{"compound": "ordered MgSe0.4Te0.6", "space_group": "I-4m2, no. 119", "method": "vdW-DF-C09", "energy of formation [eV per atom]": -1.0}
{"compound": "Sc4In3N7", "space_group": "Immm", "method": "EV93", "computed smallest direct gap [eV]": 1.625}
{"compound": "titanium vanadium carbide TiVC", "space_group": "Pmn2_1, no. 31", "method": "DFT-r2SCAN", "density of states within about 0.2 eV of the Fermi level [states/eV per atom]": 0.496, "Drude plasma energy (mean over directions) [eV]": 3.359, "resistivity times mean free path, ρλ (mean over directions) [10⁻¹⁶ Ω m²]": 14.68}
{"compound": "BaIn2Ga2 intermetallic", "space_group": "I4/mmm, no. 139", "system": "at 4 GPa", "method": "DFT-r2SCAN", "lowest optical phonon at the zone centre (negative if imaginary) [cm⁻¹]": 51.93}